First-principles data

## reactant complex of the gas-phase protolysis Rh(C2H4)2(acac) + HCOOH → Rh(C2H4)2(HCOO) + Hacac, singlet; Hacac: acetylacetone (enol), acac: acetylacetonate
ωB97M-V//ωB97X-D3(BJ) results
remark: not checked against measurements
enthalpy change from the free reactants at 298 K: -36.1 kJ mol⁻¹

## entrance-channel complex for gas-phase formation of MoO2(SiCl3)Cl from MoO2Cl2 and SiCl2 by insertion, S = 0
r²SCAN-D4//ωB97X-D3(BJ) results
remark: not checked against measurements
enthalpy change from the free reactants at 298 K: -53.1 kJ mol⁻¹

## the product complex of the gas-phase reaction Si(CH3)2(N(CH3)2)2 + Si(CH3)(OSiH3)3 → Si(CH3)3(N(CH3)2) + Si(OSiH3)3(N(CH3)2), singlet; second reactant: a molecular model of a methyl; surface modeled: a low-k organosilicate
ωB97M-V//ωB97X-D3(BJ) results
remark: not checked against measurements
enthalpy change from the free reactants at 298 K: -24.7 kJ mol⁻¹

## the reactant complex of the gas-phase ligand exchange Ni(CH2CHCH2)Cp + AlH3 → NiH(CH2CHCH2) + AlH2Cp, singlet
PW6B95-D3(BJ)//ωB97X-D3(BJ) results
remark: not checked against measurements
enthalpy change from the free reactants at 298 K: -49.3 kJ mol⁻¹

## reactant complex of the gas-phase oxidative addition RhCp + SiH2Cl2 → Rh(SiH2Cl)CpCl, in the S = 1 spin state
ωB97M-V//ωB97X-D3(BJ) results
remark: not checked against measurements
enthalpy change from the free reactants at 298 K: -119.8 kJ mol⁻¹

## gas-phase WO2Cl2···BH3 adduct formed prior to ligand exchange to WH(O)2Cl and BH2Cl, S = 0
PW6B95-D3(BJ)//ωB97X-D3(BJ) results
remark: not checked against measurements
enthalpy change from the free reactants at 298 K: -101.0 kJ mol⁻¹

## product complex of the gas-phase ligand exchange Co(tmeda)Cl2 + AlH3 → CoH(tmeda)Cl + AlH2Cl, quartet; tmeda: tetramethylethylenediamine
PBE0-D3(BJ)//ωB97X-D3(BJ) results
remark: not checked against measurements
enthalpy change from the free reactants at 298 K: -141.2 kJ mol⁻¹

## gas-phase MoO2F2···AlH(CH3)2 adduct formed prior to ligand exchange to MoH(O)2F and Al(CH3)2F, S = 0
PBE0-D3(BJ)//ωB97X-D3(BJ) results
remark: not checked against measurements
enthalpy change from the free reactants at 298 K: -137.0 kJ mol⁻¹

## reactant complex of the gas-phase reaction Hf(MeCp)2(CH3)2 + HOSiH2OSiH2OH → Hf(OSiH2OSiH2OH)(MeCp)(CH3)2 + MeCpH, singlet; second reactant: a molecular model of a pair of neighbouring silanols; surface modeled: silica; MeCpH: 1-methylcyclopentadiene
PW6B95-D3(BJ)//ωB97X-D3(BJ) results
remark: not checked against measurements
enthalpy change from the free reactants at 298 K: -35.1 kJ mol⁻¹

## the reactant complex of the gas-phase ligand exchange RhCp(CO)2 + AlCl3 → RhCl(CO)2 + AlCpCl2, singlet
ωB97M-V//ωB97X-D3(BJ) results
remark: not checked against measurements
enthalpy change from the free reactants at 298 K: -112.6 kJ mol⁻¹

## the reactant complex of the gas-phase reaction Ru(C2H5)Cp(CO)2 + HOSiH2OSiH2OH → Ru(OSiH2OSiH2OH)Cp(CO)2 + C2H6, singlet; second reactant: a molecular model of a pair of neighbouring silanols; surface modeled: silica
ωB97M-V//ωB97X-D3(BJ) results
remark: not checked against measurements
enthalpy change from the free reactants at 298 K: -29.1 kJ mol⁻¹

## an intermediate of the gas-phase oxidative addition Pt(CH3)2 + N2H4 → Pt(CH3)2(NH2)2, singlet, with both the old and the new bonds
PW6B95-D3(BJ)//ωB97X-D3(BJ) results
remark: not checked against measurements
enthalpy change from the free reactants at 298 K: -65.9 kJ mol⁻¹

## product complex of the gas-phase reaction CoCp(CO)2 + Si(NH2)4 → Co(NH2)(CO)2 + Si(NH2)3(cyclo[CHCHCHCHCH]), singlet; second reactant: a molecular model of an amino group; surface modeled: silicon nitride
PBE0-D3(BJ)//ωB97X-D3(BJ) results
remark: not checked against measurements
enthalpy change from the free reactants at 298 K: 121.9 kJ mol⁻¹

## the reactant complex of the gas-phase ligand exchange Al(CH3)2Cl + Al(C2H5)3 → Al(C2H5)(CH3)Cl + Al(C2H5)2(CH3), singlet
PBE0-D3(BJ)//ωB97X-D3(BJ) results
remark: not checked against measurements
enthalpy change from the free reactants at 298 K: -110.1 kJ mol⁻¹

## reactant complex of the gas-phase protolysis MoCp(CO)2(NO) + HCOOH → Mo(HCOO)(CO)2(NO) + CpH, S = 0
ωB97M-V//ωB97X-D3(BJ) results
remark: not checked against measurements
enthalpy change from the free reactants at 298 K: -28.6 kJ mol⁻¹

## post-reactive complex for RuF5 + AlH(CH3)2 → RuHF4 + Al(CH3)2F (ligand exchange, gas phase), quartet PES
PBE0-D3(BJ)//ωB97X-D3(BJ) (ωB97X-V for some structures) results
remark: not checked against measurements
enthalpy change from the free reactants at 298 K: -441.6 kJ mol⁻¹

## reactant-side complex (gas-phase protolysis, In(CH3)3 + N2H4 → In(NH2NH)(CH3)2 + CH4), S = 0
PBE0-D3(BJ)//ωB97X-D3(BJ) results
remark: not checked against measurements
enthalpy change from the free reactants at 298 K: -64.9 kJ mol⁻¹

## the product complex of the gas-phase ligand exchange Ir(acac)(CO)2 + SiCl4 → IrCl(CO)2 + SiCl3OC(CH3)(CHC(CH3)(O)), singlet; acac: acetylacetonate
r²SCAN-D4//ωB97X-D3(BJ) results
remark: not checked against measurements
enthalpy change from the free reactants at 298 K: -6.4 kJ mol⁻¹

## an intermediate of the gas-phase ligand exchange TaF5 + Al(N(CH3)2)3 → Ta(N(CH3)2)F4 + Al(N(CH3)2)2F, singlet, with both the old and the new bonds
PBE0-D3(BJ)//ωB97X-D3(BJ) results
remark: not checked against measurements
enthalpy change from the free reactants at 298 K: -179.8 kJ mol⁻¹

## the product complex of the gas-phase abstraction NbF5 + SiH3 → NbF4 + SiH3F, doublet
PW6B95-D3(BJ)//ωB97X-D3(BJ) results
remark: not checked against measurements
enthalpy change from the free reactants at 298 K: -150.7 kJ mol⁻¹

## gas-phase AlF3···SiH2I2 adduct formed prior to ligand exchange to AlF2I and SiH2FI, S = 0
PBE0-D3(BJ)//ωB97X-D3(BJ) results
remark: not checked against measurements
enthalpy change from the free reactants at 298 K: -57.7 kJ mol⁻¹

## reactant complex of the gas-phase ligand exchange Ir(C2H4)2Cp + AlCl3 → Ir(C2H4)2Cl + AlCpCl2, S = 0
PBE0-D3(BJ)//ωB97X-D3(BJ) results
remark: not checked against measurements
enthalpy change from the free reactants at 298 K: -130.3 kJ mol⁻¹

## product complex of the gas-phase ligand exchange TiCpCl3 + AlH3 → TiHCpCl2 + AlH2Cl, S = 0
PBE0-D3(BJ)//ωB97X-D3(BJ) results
remark: not checked against measurements
enthalpy change from the free reactants at 298 K: -138.5 kJ mol⁻¹

## entrance-channel complex of the gas-phase MoCl4 + H2O → MoH(OH)Cl4 oxidative addition, in the S = 1 spin state
PBE0-D3(BJ)//ωB97X-D3(BJ) results
remark: not checked against measurements
enthalpy change from the free reactants at 298 K: -58.8 kJ mol⁻¹